aluminum nitride AlN, C_N–Hf_Al, charge +1, spin 1/2, about C3v symmetry, nucleus: Al with 4 N at 1.89 to 1.90 Å, 2.87 Å from the atom with the most spin by r2SCAN on HSE06 geometries -> quadrupole coupling eQVzz/h of ²⁷Al 1.81 MHz, net spin on the atom (in its Voronoi cell) -0.002 electrons
HfSiO₄ with an amorphous structure, reaction Si-O + CH3OH → Si-OCH3 + H-O of one molecule with one Si-O bond, at one 1.59 Å bond picked for a low product, with the attacked Si bonded to 4 O, and the leaving O to 1 Si and 1 Hf at an angle of 103° to the bond, at the transition state by r2SCAN+rVV10 (remark: a learned potential made the glass; leaves out any barrier to the bond's final parting) -> Bader charge of the attacked Si 3.24 e, Bader charge of the leaving O -1.41 e, Bader charge of the molecule's O -1.31 e, Bader charge of the transferred H 0.64 e
OH-terminated α-cristobalite SiO₂(101) with 4.9 OH nm⁻² as single silanols, reaction O-BH2* + H2O → O-BH(OH)* + H2 (co-reactant's ligand exchange; following O-H* + BH3 → O-BH2* + H2; the grafted B is bonded to one O of the surface), lateral cell size 1.63 nm² by rev-vdW-DF2//r2SCAN+rVV10 (remark: r2SCAN+rVV10 missed its lab check on barriers) -> activation barrier (from the adsorbed state) 0.71 eV, transition-state energy (relative to the separated reactants) -0.15 eV, reverse barrier (from the adsorbed products) 1.26 eV
the gas-phase ligand exchange InF3 + SnCl4 → InClF2 + SnCl3F by collision theory for hard spheres 5 Å across (remark: not checked against measurements; no saddle was found, and the real rate may be far lower; one step's saddle wasn't found in DFT) -> log10 of an upper bound on the rate constant in cm³ molecule⁻¹ s⁻¹ (100 °C, high-pressure limit) -9.7, log10 of an upper bound on the rate constant in cm³ molecule⁻¹ s⁻¹ (200 °C, high-pressure limit) -9.6, log10 of an upper bound on the rate constant in cm³ molecule⁻¹ s⁻¹ (300 °C, high-pressure limit) -9.6, log10 of an upper bound on the rate constant in cm³ molecule⁻¹ s⁻¹ (400 °C, high-pressure limit) -9.5
O dangling bond (backed by one Si) with added H near the interface of amorphous SiO2 on monolayer MoS2, in the amorphous SiO₂, 1.1 Å away from interface 1 by HSE06+D3(BJ) (remark: one site in one model; a lower structure may be missing; this method missed its lab check) -> binding energy (positive if bound) relative to a free H atom (charge 0 before and after) 5.32 eV, binding energy (positive if bound) relative to a free H atom (Fermi level at mid-gap of monolayer MoS2) 4.40 eV, binding energy (positive if bound) relative to a free H atom (Fermi level at the CBM of monolayer MoS2) 3.34 eV
clean m-HfO₂(001), C atom (bonded to 3 H and C; one of 3 alike) of intact adsorbed GaEt3, coverage 0.95 × 10¹⁴ cm⁻² by PBEsol ΔSCF on r2SCAN+rVV10 geometries (remark: its lab check passed, but had no case like this; the surface is metastable, as it has a lower form) -> core-level C 1s binding energy (from the vacuum level of the adsorbate-free surface, calibrated to one measured line) 289.78 eV
α-Al₂O₃, Zr_Al–Hᵢ, charge -1, spin 1/2, about C1 symmetry, nucleus: Al with 6 O at 1.85 to 2.01 Å, 3.44 Å from the atom with the most spin by DD-PBE0 on HSE06 geometries -> quadrupole coupling eQVzz/h of ²⁷Al -5.64 MHz, net spin on the atom (in its Voronoi cell) 0.003 electrons
glassy Ga₂O₃, Ga atom (with a share of the trapped electrons; neighbours O at 1.94, 1.94, 1.96 and 2.10 Å; nearest metal Ga at 2.40 Å; 1.88 Å from the defect) at an O vacancy holding one H (charge -1; as H on metal; the missing O was bonded to 3 Ga; nearest metals Ga at 1.6 Å, Ga at 1.9 Å, Ga at 2.1 Å, Ga at 3.2 Å and Ga at 3.4 Å) by HSE06 on r2SCAN geometries (remark: such values missed their lab check; a learned potential made the glass; metals trap two of the electrons) -> quadrupole coupling C_Q of ⁷¹Ga 26.6 MHz, field-gradient asymmetry η 0.32
pristine GaAs(110), F atom (bonded to 2 Ga of the surface) of reacted ClF3 (split into Cl (on As), F (on As) and 2 × F (on Ga)), coverage 0.74 × 10¹⁴ cm⁻² by r2SCAN ΔSCF on r2SCAN+rVV10 geometries (remark: not checked against measurements; other products may be lower) -> core-level F 1s binding-energy shift (relative to F bonded to Cl in gaseous ClF3, a mean over 3 such atoms) -3.37 eV, initial-state part of the F 1s shift (relative to F bonded to Cl in gaseous ClF3, a mean over 3 such atoms) -1.19 eV, final-state (screening) part of the F 1s shift (relative to F bonded to Cl in gaseous ClF3, a mean over 3 such atoms) -2.18 eV
adsorbate-free Mo (110) facet, surface Mo atom (bonded to 10 Mo, and to Br of the adsorbate; level with the adsorbate-free surface's top heavy atom; one of 9 alike) beside reacted SiBr4 (split into BrSi (on Mo) and 3 × Br (on Mo)), coverage 0.89 × 10¹⁴ cm⁻² by r2SCAN+rVV10 (remark: other products may be lower) -> shortest bond length Mo-Mo 2.64 Å, longest bond length Mo-Mo 3.17 Å, bond length Mo-Br (to the adsorbate) 2.66 Å
aluminum silicate model compound SiF₃-OAl(OH)₂(H₂O) undergoing Si–O cleavage by OH⁻ in aqueous medium, explicit solvation by 3 further H2O, 1 mol dm⁻³ etchant, by an associative mechanism by ωB97M-V/C-PCM//B3LYP-D4 (remark: this method missed its lab check; no saddle was found, so a constrained structure stands in for it; includes the metal's uptake of water; the metal may hold too few waters; forms with a further bridge, which can be much lower, were left out) -> Gibbs energy of the fourth transition state relative to the separated reactants (Si-O breaks, 25 °C) -56.2 kJ/mol
H elimination from adsorbed SiH₃N(CH₃)₂ to adsorbed SiH₂N(CH₃)₂ on Si-terminated IrSi(011) (lattice axes b < a < c) carrying 5.1 F/nm², lateral cell area: 1.57 nm² by harmonic transition-state theory on RPBE//rev-vdW-DF2 (remark: any barrier to entering the layer is left out; only an estimate, as no saddle converged; may be too fast, as any rise to the separated fragments isn't counted) -> log10 of the reaction probability per collision from the gas (300 °C, if the layer doesn't block it) -6.2
zinc-blende ZnS [F-43m], Li migration by the vacancy mechanism, path: the lowest for long-range travel, on Zn's site, paired with a vacancy of Zn, charge -3 by r2SCAN (remark: the pair may not be bound; not checked against measurements) -> migration barrier 1.19 eV, migration volume (positive if pressure raises the barrier) -1.4 Å³, slope of the migration barrier with tensile biaxial strain in the (001) plane (minimum over orientations) -31 meV/%, slope of the migration barrier with tensile biaxial strain in the (001) plane (maximum over orientations) 78 meV/%, slope of the migration barrier with tensile strain under uniaxial stress along [110] (minimum over orientations) -17 meV/%, slope of the migration barrier with tensile strain under uniaxial stress along [110] (maximum over orientations) 54 meV/%
CH₃CH(CH₃)OH(ads) → CH₃C(CH₃)OH(ads) + H(ads) on MeCp-covered Ir(111) (1.9 MeCp/nm²), lateral cell area: 1.61 nm² by rev-vdW-DF2 (remark: this method missed its lab check on clean surfaces' barriers; it binds differently on the clean surface; the clean surface's cell may differ in width) -> energy of the transition state less that on the clean surface, both relative to the gas 0.15 eV
gallium nitride GaN, point defect Nb_Ga, charge +1, spin 1/2, about C1 symmetry, nucleus: Ga with 4 N at 1.93 to 1.96 Å, 3.28 Å from the atom with the most spin, the higher in isotropic coupling's size of 2 such by DD-PBE0 on HSE06 geometries (remark: the isotropic part lacks core polarization) -> isotropic ⁶⁹Ga hyperfine coupling a 100 MHz, axial ⁶⁹Ga hyperfine coupling b (A∥ = a + 2b) 4.39 MHz
MoOCl(ads) → MoCl(ads) + O(ads) on tetragonal MoSi₂(110) (Mo/Si termination) by rev-vdW-DF2 (remark: this method missed its lab check; the saddle has no imaginary mode on a rigid slab) -> activation barrier from the adsorbed reactant 1.35 eV
O vacancy with 2 neighboring O replaced by 2 N, near the a-HfO₂/a-InGaZn₄O₇ interface, in the amorphous HfO₂, 0.2 Å away from interface 1 by r2SCAN (remark: one site in one model; one charge is only metastable; the glass itself may hold the carrier; involves a charge at which two N have bonded as N2 or its anion; the defect moves or rebonds away from this site; its depth differs with its charge; the same calculation in HSE06 missed its lab check) -> transition level above valence band of amorphous InGaZn4O7 (+6/+5) 1.55 eV, transition level above valence band of amorphous InGaZn4O7 (+5/+4) 1.88 eV
amorphous oxide of In and Ga in the atomic ratio 2:1, O atom (bonded to 3 In; 3.66 Å from the defect) at interstitial H (charge +1; as a hydroxyl; nearest metals In at 2.6 Å, In at 2.8 Å, In at 2.8 Å, Ga at 3.3 Å and In at 3.6 Å) by HSE06 on r2SCAN geometries (remark: such values missed their lab check; a learned potential made the glass; the sign means little, as η is near 1) -> quadrupole coupling C_Q of ¹⁷O 3.43 MHz
amorphous La2O3, reaction La-O + HCl → La-Cl + H-O of one molecule with one La-O bond, at one 2.78 Å bond picked for a low transition state and for a low product, with the attacked La bonded to 7 O, and the leaving O to 4 La at angles of 83°, 103° and 163° to the bond by r2SCAN+rVV10 (remark: this method missed its lab check on reaction energies; a learned potential made the glass; other bonds change too; the search is unsure in glasses with a metal; the molecule falls apart with no barrier; counted from a lower form of the glass) -> free energy of reaction (each gas at 1 bar, 25 °C) -2.28 eV, free energy of reaction (each gas at 1 bar, 400 °C) -1.69 eV, free energy of reaction (each gas at 1 bar, 900 °C) -0.94 eV
a bilayer of MoSSe (Se-Mo-S from the bottom) on MoSSe (S-Mo-Se from the bottom) in AbA AbA stacking, at -2% biaxial strain, sites lettered from the bottom, anions in capitals by rev-vdW-DF2 (remark: not checked against measurements; sensitive to the choice of valence shells) -> energy relative to AbA BcB stacking 62.43 meV per unit cell, interlayer spacing between the facing atomic planes 3.796 Å
bare (110)-oriented Ta, band of the bend of CH bonded to two C and two Ta (mixed with the bend of CH bonded to two C and Ta; C-C stretch of CH bonded to two C and Ta; the 4th highest in wavenumber of 9 such; 2 modes per cell) at the reacting site after the step RuCp2 → Ru(C5H5)* + C5H5*, A_cell = 1.2 nm² by r2SCAN+rVV10 (remark: not checked against measurements; the product may have lower forms) -> infrared intensity (per cell, field normal to the surface) 0.8 km/mol
Co diffusion along the coincidence interface of Ru(0001) with Ti-terminated TiN(111), matched at 16:13 surface cells, rotated by 13.9°, TiN strained by 0.3% and 0.3% by r2SCAN (remark: this method missed its lab check; an idealized interface) -> migration barrier of the pair of substitutional Co and a vacancy on Ru sites (along [2-1-10]) 2.46 eV, migration barrier of the pair of substitutional Co and a vacancy on Ru sites (along [01-10]) 2.46 eV, migration barrier of the Co interstitial or interstitialcy (along [2-1-10]) 1.94 eV, migration barrier of the Co interstitial or interstitialcy (along [01-10]) 1.94 eV
sulfur atom replacing iridium at the Σ3 [11̄0](112) symmetric tilt grain boundary in IrAl of CsCl type, replacing the most tightly squeezed iridium atom, one solute atom for every 0.88 nm² by r2SCAN (remark: not checked against measurements) -> segregation energy from a substitutional site in bulk IrAl (negative if bound) -0.54 eV
amorphous SiO₂ film with Mo(110) top and bottom electrodes and 1.8 × 10¹⁴ cm⁻² of extra oxygen, O atom (bonded to 1 Si at 1.66 Å and 3 Mo at 2.20 to 2.33 Å; 3.7 Å from the defect's centre; 1.7 Å into the amorphous SiO2 from the electrode's outer plane) at interstitial C (0.3 Å outside the electrode's outer plane) in a stack by LAK ΔSCF on r2SCAN geometries (remark: atoms' shifts narrowly missed their lab check; one small model of the interface; the stack has a lower, rebuilt form; the oxide's binding energies are probably too high) -> core-level O 1s binding energy (from the Fermi level, calibrated to one measured line) 531.72 eV
beta-Si₃N₄ [No. 176], vanadium-for-Si substitution, q = +1, w/o free-carrier scattering, directional avg. by r2SCAN + T-matrix and Boltzmann transport (remark: this method missed its lab check on dopants that give free carriers; the defect's scattering is probably a little low; this method makes the pure crystal's conductivity far too high) -> lattice thermal conductivity at 300 K (1e17 defects/cm³) 205 W/(m K), lattice thermal conductivity at 300 K (1e18 defects/cm³) 203 W/(m K), lattice thermal conductivity at 300 K (1e19 defects/cm³) 187 W/(m K), lattice thermal conductivity at 300 K (1e20 defects/cm³) 122 W/(m K), lattice thermal conductivity at 300 K (1e21 defects/cm³) 50.9 W/(m K)
tantalum silicide Ta₂Si [No. 140], freestanding 0.78 nm (101) film, 12 atomic layers, Ta termination top and bottom, bulk-truncated d12(Ta–Si) = 0.34 Å by r2SCAN (remark: not checked against measurements) -> excess energy over the bulk crystal (0 K) 0.700 eV/atom, excess energy per nominal surface area (0 K) 2.73 J/m²
cubic Y₂O₃ [No. 206], point defect Bi_Y, 6-fold O-coordinated Y site, mean distance 2.28 Å, total magnetic moment 1 μB for q = -3 and 0 μB for q = -4 by DD-r2SCAN (remark: one charge is never the lowest (negative U); it has rearranged away from the named sites; the same atoms are lower as another defect) -> transition level above valence band (-3/-4) 5.94 eV, transition level below conduction band (-3/-4) 0.87 eV
reactant-complex minimum on the gas-phase potential energy surface for the oxidative addition RhH(PF₃)₃ + N₂H₄ → RhH(NH₂)₂(PF₃)₃, multiplicity = 1 by r2SCAN-D4//ωB97X-D3(BJ) (remark: not checked against measurements) -> enthalpy at 298 K relative to the separated reactants -84.0 kJ/mol
the gas-phase dissociative ionization e⁻ + ScH(tBu)2 → Sc(tBu)2⁺ (rearranged) + H + 2 e⁻ by r2SCAN-D4//ωB97X-D3(BJ) (remark: not checked against measurements) -> thermochemical threshold energy at 0 K 7.89 eV
vacuum-separated ZrO₂ (011) slab containing 8 cation planes and constructed from the non-centrosymmetric orthorhombic structure (space group Pca2_1), bulk polarization along c, pristine surfaces by PBEsol on r2SCAN+rVV10 geometries (remark: not checked against measurements) -> energy of the crystal that it was cut from relative to the bulk monoclinic (P21/c) phase 52.3 meV per cation
step Ta(CH₃)₃Cl₂* + H* → Ta(CH₃)₂Cl₂* + CH₄* on Al-terminated Al₃Ta(110) at a pre-existing H coverage of 17.2 per nm², lateral cell area: 1.4 nm² by harmonic transition-state theory on RPBE//rev-vdW-DF2 (remark: the surface itself rearranges; the layer rearranges into a higher form than its reference, and a lower one may exist; the barrier may be too high, as the path starts above the reactants' lowest state; the search may have missed a lower arrangement of the layer; may include a further rebuilding of the surface; may be too fast, as any rise to the separated fragments isn't counted) -> log10 of the forward rate constant in s⁻¹ (200 °C, per site at unit coverages) -10.3, log10 of the forward rate constant in s⁻¹ (300 °C, per site at unit coverages) -6.2, log10 of the forward rate constant in s⁻¹ (400 °C, per site at unit coverages) -3.3
H₂O₂ on bare tetragonal rutile SnO₂(110), non-dissociative adsorption, θ = 0.78 nm⁻² by rev-vdW-DF2//r2SCAN+rVV10 (remark: depends on the slab's thickness; at best metastable, as a reacted form is lower in r2SCAN+rVV10) -> adsorption energy (negative if bound) -1.40 eV